Calculated properties

With r2SCAN+rVV10 with HSE06 band edges, we obtain for Ta on W's site in I-Cu2WS4 [I-42m] (in the growth that favours it most) (remark: further charges may be stable) a formation energy at the VBM for charge state +1 of 1.32 eV and a formation energy at the VBM for charge state -1 of 1.38 eV.

With r2SCAN+rVV10 with HSE06 band edges, we obtain for a Li substitutional on Cd (LiCd) in hexagonal CdTe [P6422, hexagonal] (in the growth regime where the defect forms most readily) a formation energy at the VBM for charge state 0 of 0.71 eV and a formation energy at the VBM for charge state -1 of 0.72 eV.